wurtzite magnesium selenide [P6₃mc], -3% (10-10) biaxial strain; PBEsol+D3(BJ)+SOC (remark: without LO-TO splitting); highest phonon wavenumber at q = 0 (without LO–TO splitting): 309 cm^-1